Computed values

r2SCAN gives TiSb2 [C2/m] an absorption of a small sphere in water (400 to 700 nm) of 9.7 μm²/μm³ and an absorption of a small sphere in water (700 to 1350 nm) of 5.0 μm²/μm³.

r2SCAN gives Pt2InS3 [P-3m1, #164] an absorption of a small sphere in water (400 to 700 nm) of 14 μm²/μm³ and an absorption of a small sphere in water (700 to 1350 nm) of 9.9 μm²/μm³.

r2SCAN gives YRu4B4 [I41/acd, #142] an absorption of a small sphere in water (400 to 700 nm) of 12 μm²/μm³ and an absorption of a small sphere in water (700 to 1350 nm) of 3.4 μm²/μm³.

r2SCAN gives Mn5Ir [Cmmm] an absorption of a small sphere in water (400 to 700 nm) of 10 μm²/μm³ and an absorption of a small sphere in water (700 to 1350 nm) of 3.9 μm²/μm³.

r2SCAN gives Rh5CuZn2B2 [P4/mbm, #127] an absorption of a small sphere in water (400 to 700 nm) of 18 μm²/μm³ and an absorption of a small sphere in water (700 to 1350 nm) of 5.2 μm²/μm³.

r2SCAN predicts that LaYAu2Si2 [P-3m1, #164] has an absorption of a small sphere in water (400 to 700 nm) of 19 μm²/μm³ and an absorption of a small sphere in water (700 to 1350 nm) of 5.5 μm²/μm³.

r2SCAN gives Pt8ZnB2 [C2/m, #12] an absorption of a small sphere in water (400 to 700 nm) of 18 μm²/μm³ and an absorption of a small sphere in water (700 to 1350 nm) of 4.5 μm²/μm³.

r2SCAN gives Sc2Rh5SiB2 [P4/mbm, #127] an absorption of a small sphere in water (400 to 700 nm) of 13 μm²/μm³ and an absorption of a small sphere in water (700 to 1350 nm) of 5.5 μm²/μm³.

r2SCAN gives CaAg2Al [R-3m, #166] an absorption of a small sphere in water (400 to 700 nm) of 42 μm²/μm³ and an absorption of a small sphere in water (700 to 1350 nm) of 4.1 μm²/μm³.

r2SCAN gives CoIrCuSi [F-43m, #216] an absorption of a small sphere in water (400 to 700 nm) of 20 μm²/μm³ and an absorption of a small sphere in water (700 to 1350 nm) of 4.2 μm²/μm³.

r2SCAN gives Pd [Fm-3m, #225] an absorption of a small sphere in water (400 to 700 nm) of 14 μm²/μm³ and an absorption of a small sphere in water (700 to 1350 nm) of 2.8 μm²/μm³.

r2SCAN predicts that BaSrCa2Pd [P4/mmm, #123] has an absorption of a small sphere in water (400 to 700 nm) of 45 μm²/μm³ and an absorption of a small sphere in water (700 to 1350 nm) of 8.9 μm²/μm³.

r2SCAN predicts that Ti4Nb5In2 [C2/m] has an absorption of a small sphere in water (400 to 700 nm) of 13 μm²/μm³ and an absorption of a small sphere in water (700 to 1350 nm) of 4.0 μm²/μm³.

r2SCAN predicts that Y3Pd4P4 [Immm, #71] has an absorption of a small sphere in water (400 to 700 nm) of 13 μm²/μm³ and an absorption of a small sphere in water (700 to 1350 nm) of 7.4 μm²/μm³.

r2SCAN gives Fe2Pt3Cu2 [Cmmm] an absorption of a small sphere in water (400 to 700 nm) of 13 μm²/μm³ and an absorption of a small sphere in water (700 to 1350 nm) of 4.3 μm²/μm³.

r2SCAN gives CaYAu6 [C2/m, #12] an absorption of a small sphere in water (400 to 700 nm) of 33 μm²/μm³ and an absorption of a small sphere in water (700 to 1350 nm) of 3.3 μm²/μm³.